Simulation summary

With r2SCAN+rVV10, we obtain for the etch step CHF3(g) → CHF2 (on 1 S) + F (on 1 Zn) (CHF3 breaking its C-F bond) on clean zincblende ZnS(110) (A = 1.22 nm² per surface cell) a Bader charge of the reacting Zn atom in the activated complex of 1.08 e, a Bader charge of the reacting S atom in the activated complex of -0.91 e, a Bader charge of the reacting C atom in the activated complex of 1.61 e and a Bader charge of the reacting F atom in the activated complex of -0.71 e.